compound; space group; system; theory; remark; result
yttrium copper zinc germanide YCuZnGe2; I4mm; -; LDA; doubtful: it includes the strain energy of another functional's geometry; formation energy -0.41 eV per atom
In2NbSbO8; P2; -; LAK; -; calculated band gap 3.23 eV
Pb4CuSe2Te3; I4mm; -; r2SCAN+rVV10; -; calculated band gap 0.00 eV
VMo2Si3C6; P3m1; -; mBEEF; -; volume 11.2 Å³ per atom
PbIn2O4; Fd-3m; on the lattice of CaIn2O4; HSE06; -; bulk modulus 173 GPa
Ir-Co-Cu-Al compound IrCoCu2Al6; P3m1; +4.5% shear strain between [0001] and [1-100]; LDA; -; density of states within about 0.2 eV of the Fermi level 0.258 states/eV per atom
YCu2Sn2; P4/nmm; -; MS0; doubtful: it includes the strain energy of another functional's geometry; formation energy -0.47 eV per atom
CsIBr6; R-3; -; PBEsol; -; volume 34.9 Å³ per atom
Ti-Ag-Au compound Ti3Ag3Au; Cmcm; Cmcm order with 44% unlike pairs; PBEsol; -; net magnetic moment 0.07 μB per atom
Sc2Se2Te; R3m; -; r2SCAN+rVV10; -; volume 25.8 Å³ per atom
barium titanium vanadium oxide BaTiV2O8; P-3m1; -; PBEsol; -; bulk modulus 76 GPa
hafnium platinum sulfide Hf2PtS6; R-3; -; PBEsol0; -; calculated smallest direct gap 3.075 eV